V_O near the a-HfO₂/a-SiO₂ interface, 0.8 angstroms inside the SiO₂ (amorphous) from interface 1 / HSE06 (remark: one site in one model; shallow levels aren't counted; a nearby site is lower; a lower state of another sort isn't counted) / stable charge with the Fermi level at the VBM of amorphous HfO2: 2 e / stable charge with the Fermi level at the CBM of amorphous HfO2: 0.00 e
V_O near the a-HfO₂/a-Al₂O₃ interface, 0.1 angstroms inside the Al₂O₃ (amorphous) from interface 1 / r²SCAN (remark: one site in one model; shallow levels aren't counted; the defect moves or rebonds away from this site; a lower structure may be missing) / stable charge with the Fermi level at the VBM of amorphous HfO2: 2 e / stable charge with the Fermi level at the CBM of amorphous HfO2: -1 e